Simulation summary

Within DFT-r2SCAN, PbGe2Si7 (No. 160) is found to have a density of states within about 0.2 eV of the Fermi level of 0.098 states/eV per atom.
Ag8Te3Se (No. 1) was studied in B3LYP, where its theoretical band gap equals 0.62 eV.